First-principles data

SiH2(NHtBu)2 adsorbed on α-cristobalite SiO2(101) with 2.4 OSiMe3 and 2.4 OH per nm² (coverage 0.61 per nm², intact) was studied in RPBE-D3//r²SCAN+rVV10 (remark: not checked against measurements; distant slab atoms move, so it may depend on the cell's size; one of several forms of this termination), where its ΔE_ads (negative means binding) equals -0.53 eV. Si2H6 adsorbed on Mo(110) precovered with 5.3 Cl per nm² (1.12 nm² cell) was studied in r²SCAN+rVV10//rev-vdW-DF2 (remark: the same calculation in rev-vdW-DF2 missed its lab check on clean surfaces; an adsorbate has partly split; it may split as it lands), where its binding energy to the surface (negative if bound) equals -3.08 eV. Within RPBE-D3//r²SCAN+rVV10, O/m-HfO₂(001) (bare surface) (coverage 0.95 per nm²) (remark: not checked against measurements; the surface is metastable, as it has a lower form) is found to have a ΔE_ads (negative means binding) of -2.74 eV and a ΔE_ads relative to ½ O₂(g) of 0.15 eV. Within HSE06-D3//r²SCAN+rVV10, atomic H adsorbed on AlN(0001), with three F for every four top Al atoms (coverage 1.00 per nm²) (remark: not checked against measurements; the slab has an unscreened polarization field; a bond of the surface opens) is found to have a ΔE_ads (negative means binding) of -0.68 eV and a ΔE_ads relative to ½ H₂(g) of 1.58 eV. adsorbed CH₃ on the Si-terminated (011) surface of MnP-type RhSi (axis convention b < a < c) was studied in RPBE//rev-vdW-DF2 (remark: the same calculation in rev-vdW-DF2 missed its lab check), where its binding energy to the surface (negative if bound) equals -2.25 eV and its formation energy w.r.t. CH₄(g) + H₂(g) equals 0.12 eV. Within r²SCAN+rVV10, EtCOOH adsorbed on bare Cu(111) (coverage 1.14 per nm², intact) (remark: this method missed its lab check) is found to have a ΔE_ads (negative means binding) of -0.72 eV. Within r²SCAN+rVV10 in VASP, HNMe2 adsorbed on hydroxylated bixbyite Y2O3(111), with 3.1 bridging OH per nm² (coverage 0.52 per nm², intact) (remark: not checked against measurements) is found to have a ΔE_ads (negative means binding) of -1.09 eV. Within rev-vdW-DF2//r²SCAN+rVV10, SiH₄ on clean β-Ga₂O₃(010) (coverage 0.73 per nm², intact) (remark: not checked against measurements; partly dissociated, with a bond stretched by over 18%; the surface is metastable, as it has a lower form; at best metastable, as a reacted form is lower in r2SCAN+rVV10) is found to have a ΔE_ads (negative means binding) of -1.18 eV.